crystal  symmetry  functional  energy of formation [eV per atom]
TiNaK2OF5  #107  DFT-PBEsol  -3.06